Crystal	Symmetry	Case	Method	Remark	Result
magnesium molybdenum nitride (Mg3MoN4)	Pmn2_1, orthorhombic	(010)-plane biaxial strain: +1.5%, cell clamped out of plane	r2SCAN	doubtful	hole mass (harmonic mean over directions) 1.749 m_e
ordered Hg0.125Mg0.875S0.75Se0.25	P3m1, trigonal	-	SevenNet-l3i5 (machine-learned potential)	-	volume 24.5 Å³ per atom
V6IrCo intermetallic	I4/mmm, tetragonal	-	MACE-MPA-0 (machine-learned potential)	without LO-TO splitting	top optical phonon 283 cm⁻¹
CoPt12Rh3 intermetallic	P4/mmm, tetragonal	-	vdW-DF	-	net moment 0.23 μB per atom
ordered LaAu2ZnAl0.5Ga0.5	C222, orthorhombic	[100], [010] shear strain component = +5.4%	PBEsol+D3	doubtful: the k-mesh, or the interpolation on it, may be too coarse	density of states within about 0.2 eV of the Fermi level 0.649 states/eV per atom
sodium tantalum fluoride (NaTaF6)	P4_2/mcm, tetragonal	-	PBEsol	without LO-TO splitting	top optical phonon 677 cm⁻¹
YSc4Ir5 intermetallic	P4/mmm, tetragonal	-	r2SCAN	doubtful: the k-mesh, or the interpolation on it, may be too coarse	lattice constant a 3.179 Å; lattice constant c 17.08 Å; shortest distance from Y to its first shell of neighbours 2.966 Å; longest distance from Y to its first shell of neighbours 3.540 Å
Sr2GeO2Te2	C2/m, monoclinic	1.5 GPa	r2SCAN	-	mean electron mass 1.47 electron masses
yttrium palladium arsenide (YPdAs2)	P4/nmm, tetragonal	-	PBEsol	-	elastic constant C33 142.9 GPa; elastic constant C44 46.93 GPa; Poisson's ratio (Hill average) 0.306; longitudinal speed of sound in a polycrystal 4.511 km/s; transverse speed of sound in a polycrystal 2.384 km/s; elastic Debye temperature 297.8 K
RuNi2Ga intermetallic	P4/mmm, tetragonal	-	r2SCAN	-	density of states within about 0.2 eV of the Fermi level 0.685 states/eV per atom; mean Fermi velocity 3.432 10⁵ m/s; spin polarisation near the Fermi level -26.34 %; largest spin moment on one atom 1.060 μB
ordered Ta0.5Nb0.5Au4Ag	P4/mmm, tetragonal	+1.5% axial strain in the [001] direction	r2SCAN	-	volume 17.5 Å³ per atom
gallium zinc oxide (Ga2Zn2O5)	P-3m1, trigonal	-	GW (G₀W₀@PBE)	-	computed smallest direct gap 3.023 eV